Calculated properties

Al3NiCu2 in P4/mmm, no. 123 by GGA-PBEsol → ρλ product along [001] 12.14 10⁻¹⁶ Ω m²
ZnAl3Ca in I4mm, no. 107 by r²SCAN → ρλ product along [001] 64.91 10⁻¹⁶ Ω m²
theta-CuAl2 in I4/mcm, no. 140 by GGA-PBEsol → ρλ product along [001] 6.729 10⁻¹⁶ Ω m²
Ru2MoTi3 in P4/mmm, no. 123 by r²SCAN → ρλ product along [001] 13.76 10⁻¹⁶ Ω m²
Sn3AgSr in I4mm, no. 107 by r²SCAN → ρλ product along [001] 89.36 10⁻¹⁶ Ω m²
AlIr2ZrCa in I-4m2, no. 119 by r²SCAN → ρλ product along [001] 15.43 10⁻¹⁶ Ω m²
Hf2RuAl3 in R-3m by r²SCAN → ρλ product along [001] 10.73 10⁻¹⁶ Ω m²
Zr3HfP2 in I4mm, no. 107, on the lattice of HfTi3P2 by GGA-PBEsol → ρλ product along [001] 12.88 10⁻¹⁶ Ω m²